Computed values

## amorphous indium gallium zinc oxide with an atomic ratio of In:Ga:Zn = 1:3:6, In atom (bonded to 5 O; 2.72 Å from the defect) at interstitial H (charge -1; as H on metal; nearest metals Zn at 1.6 Å, Zn at 1.6 Å, In at 2.7 Å, Zn at 3.1 Å and Zn at 3.2 Å)
HSE06 on r²SCAN geometries results
remark: such values missed their lab check, which had only other elements; a learned potential made the glass; usually not the lowest form at this charge; includes a lasting rearrangement of the glass
¹¹⁵In C_Q: -389 MHz

## am-In2O3, In atom (bonded to 5 O at 2.06 to 2.34 Å), undefected host, quenched structure no. 4
r²SCAN with semicore states results
remark: such values missed their lab check, which had only other elements; a learned potential made the glass
¹¹⁵In C_Q: -211 MHz